First-principles data

Compound & Symmetry & Method & Remark & Result \\
\hline
SnGe2SiO8 & P3 & DFT (PBE) & - & a 5.289 angstrom; cell length c 9.374 angstrom; theoretical density 3.072 g/cm^3; average nearest-neighbor distance 1.715 angstrom; shortest Si–neighbor distance in the first coordination shell 1.619 angstrom; maximum distance from Si to its first-shell neighbors 1.638 angstrom \\
Sn$_3$Se$_2$Te & Immm & PET-MAD-S 1.6 (machine-learned potential) & without LO-TO splitting & highest-frequency Γ mode without LO–TO splitting 115 cm-1 \\